DFT results

Crystal & System & Method & Remark & Phonon thermal conductivity at room temperature with mean free paths limited to 20 nm by boundary scattering [W/(m·K)] & Phonon thermal conductivity at room temperature with mean free paths limited to 100 nm by boundary scattering [W/(m·K)] & Phonon thermal conductivity at room temperature with mean free paths limited to 1000 nm by boundary scattering [W/(m·K)] \\
\hline
4H-SiC & boron interstitial, 4H structure, charge state +1, defect density 1e20 cm^-3, orientationally averaged, electron-phonon scattering not included & PBEsol (partly with r2SCAN force constants) + T-matrix and Boltzmann transport & the same calculation in r2SCAN missed its lab check on dopants that give free carriers; the defect's scattering is probably a little low; from a small supercell, whose images affect the defect strongly & 24.8 & 56.1 & 126 \\